Simulation summary

| crystal | symmetry | system | functional | remark | result |
|---|---|---|---|---|---|
| Sr5SnSe6 | C2/m, no. 12 | - | HSE06 | doubtful: it includes the strain energy of another functional's geometry | formation energy from the elements -1.94 eV per atom |
| RuRh4Al5 | P4/mmm | (110) surface, 8.4 Å film | BEEF-vdW | - | DOS within ~0.2 eV of EF 0.529 states/eV per atom |
| antiperovskite Ba3SnO | - | Sn-site S, 1 in 7 | r2SCAN | - | substitution energy -0.54 eV |
| ordered ZrTe1.25S0.75 | Cm, no. 8 | - | rVV10 | - | volume per atom 28.9 Å^3/atom |
| Ca3In3Sn2 | Cmcm, no. 63 | - | PBEsol | - | ΘD (elastic) 203.8 K |
| Cu2RuPtZn | C2 | - | r2SCAN | - | volume per atom 13.2 Å^3/atom |
| Ru3Ga2Al(100) surface | Cmmm, no. 65 | 4.2 Å film | r2SCAN | - | surface energy 2.20 J/m2 |
| ordered Hf0.25Ti1.75CN | R3m, no. 160 | - | optB88-vdW | doubtful: it includes the strain energy of another functional's geometry | formation energy from the elements -1.49 eV per atom |
| ordered Hf0.75Ti0.25N | C2/m, no. 12 | N-site O (site 1 of 5), 1 in 24 | PBEsol | - | DOS within ~0.4 eV of EF 0.360 states/eV per atom |
| InAl2BP4 | Amm2, no. 38 | B-site Zn, 1 in 4 | HSE06 | doubtful: it includes the strain energy of another functional's geometry | substitution energy -1.29 eV |
| RuSn8 | P-62m, no. 189 | - | MACE-MPA-0 (machine-learned potential) | - | formation energy from the elements -0.02 eV per atom |
| Ba2Zn | I4/mmm | (110) surface, 14.3 Å film | r2SCAN | - | DOS within ~0.2 eV of EF 1.046 states/eV per atom |